DFT results

ωB97M-V//ωB97X-D3(BJ) predicts that bond cleavage in gaseous WHCl₅⁻ yielding WCl₅⁻ and a neutral H atom (remark: not checked against measurements; far from the other functionals) has an energy change on dissociation at 0 K of 1.64 eV.

ωB97M-V//ωB97X-D3(BJ) predicts that the gas-phase reaction SiF₃(OH)⁻ → SiF₂(OH) + F⁻ (remark: not checked against measurements; the ion is at best metastable) has an energy change on dissociation at 0 K of 3.05 eV.

ωB97M-V//ωB97X-D3(BJ) gives bond cleavage in gaseous TeO₂F⁻ yielding TeOF⁻ and a neutral O atom (remark: not checked against measurements) an energy change on dissociation at 0 K of 4.80 eV.

ωB97M-V//ωB97X-D3(BJ) predicts that the gas-phase dissociation WF6(PMe3)⁺ (in loosely held pieces) → WF6 + PMe3⁺ (remark: not checked against measurements) has an energy change on dissociation at 0 K of 1.21 eV.

ωB97M-V//ωB97X-D3(BJ) gives PF₃ elimination from gaseous Ni(CO)₃(PF₃)⁺ yielding Ni(CO)₃⁺ (remark: not checked against measurements; far from the other functionals; the double hybrid and the other functionals disagree) an energy change on dissociation at 0 K of 0.72 eV.

ωB97M-V//ωB97X-D3(BJ) gives gas-phase decomposition of the Ti(NCO)₄⁻ anion to NCO⁻ and neutral Ti(NCO)₃ (remark: not checked against measurements) an energy change on dissociation at 0 K of 3.56 eV.

ωB97M-V//ωB97X-D3(BJ) gives the gas-phase dissociation AlMe2(CH2Ph)⁺ → AlMe2⁺ + CH2Ph (remark: not checked against measurements) an energy change on dissociation at 0 K of 1.61 eV.

ωB97M-V//ωB97X-D3(BJ) predicts that the gas-phase dissociation MgCl(SMe)⁻ → MgCl + SMe⁻ (remark: not checked against measurements) has an energy change on dissociation at 0 K of 2.30 eV.

ωB97M-V//ωB97X-D3(BJ) gives the gas-phase dissociation CoCp(CO)2⁺ → CoCp(CO)⁺ + CO (remark: not checked against measurements; unsure, as CCSD(T) disagrees; the double hybrid and the other functionals disagree; may be wrong, to judge by measurements; a ground state's spin is unsure) an energy change on dissociation at 0 K of 1.45 eV.

ωB97M-V//ωB97X-D3(BJ) predicts that the gas-phase dissociation Co(CO)2⁺ → Co(CO) + CO⁺ (remark: not checked against measurements; the double hybrid and the other functionals disagree; unsure, as CCSD(T) disagrees; spin-contaminated) has an energy change on dissociation at 0 K of 9.15 eV.

ωB97M-V//ωB97X-D3(BJ) gives the gas-phase dissociation Zr(MeCp)2⁺ → Zr(MeCp)⁺ + MeCp (remark: not checked against measurements) an energy change on dissociation at 0 K of 5.11 eV.

ωB97M-V//ωB97X-D3(BJ) predicts that the gas-phase reaction FeBr(CO)₃⁻ → Fe(CO)₃ + Br⁻ (remark: not checked against measurements) has an energy change on dissociation at 0 K of 2.37 eV.

ωB97M-V//ωB97X-D3(BJ) gives the gas-phase dissociation BCl(NH2)⁻ → B(NH2) + Cl⁻ (remark: not checked against measurements) an energy change on dissociation at 0 K of 0.79 eV.

ωB97M-V//ωB97X-D3(BJ) gives the gas-phase dissociation HfCl4(PMe3)⁺ → HfCl4 + PMe3⁺ (remark: not checked against measurements) an energy change on dissociation at 0 K of 0.36 eV.

ωB97M-V//ωB97X-D3(BJ) predicts that the fragmentation of gaseous TaCl₅(CO)⁺ to TaCl₄(CO)⁺ and a neutral Cl atom (remark: not checked against measurements) has an energy change on dissociation at 0 K of 0.69 eV.

ωB97M-V//ωB97X-D3(BJ) predicts that the gas-phase reaction SiCl₂(NCO)⁻ → SiCl(NCO) + Cl⁻ (remark: not checked against measurements) has an energy change on dissociation at 0 K of 2.17 eV.

ωB97M-V//ωB97X-D3(BJ) gives the fragmentation of gaseous BOBr⁺ to BO⁺ and a neutral Br atom (remark: not checked against measurements) an energy change on dissociation at 0 K of 5.36 eV.

ωB97M-V//ωB97X-D3(BJ) gives the gas-phase dissociation ZrCp(NH2)2⁺ → Zr(NH2)2⁺ + Cp (remark: not checked against measurements) an energy change on dissociation at 0 K of 4.98 eV.

ωB97M-V//ωB97X-D3(BJ) gives the gas-phase dissociation ZrCp(NH2)⁻ → Zr(NH2)⁻ + Cp (remark: not checked against measurements; a ground state's spin is unsure) an energy change on dissociation at 0 K of 4.41 eV.

ωB97M-V//ωB97X-D3(BJ) predicts that the gas-phase dissociation SiPh(OMe)⁻ → Si(OMe)⁻ + Ph (remark: not checked against measurements) has an energy change on dissociation at 0 K of 3.83 eV.

ωB97M-V//ωB97X-D3(BJ) gives the gas-phase dissociation C4H2⁻ → CHCC + CH⁻ (parent molecule: butadiyne) (remark: not checked against measurements; the ion is at best metastable) an energy change on dissociation at 0 K of 7.09 eV.

ωB97M-V//ωB97X-D3(BJ) predicts that the gas-phase dissociation Ir(MeCp)(chd)⁺ → Ir(MeCp) + chd⁺ (chd: 1,3-cyclohexadiene) (remark: not checked against measurements) has an energy change on dissociation at 0 K of 6.11 eV.

ωB97M-V//ωB97X-D3(BJ) predicts that the gas-phase dissociation AlCl2(NiPr2)⁺ → AlCl2 + NiPr2⁺ (rearranged) (remark: not checked against measurements) has an energy change on dissociation at 0 K of 1.28 eV.

ωB97M-V//ωB97X-D3(BJ) predicts that the gas-phase dissociation Pd(O2CH)⁺ → Pd + O2CH⁺ (rearranged) (remark: not checked against measurements) has an energy change on dissociation at 0 K of 1.20 eV.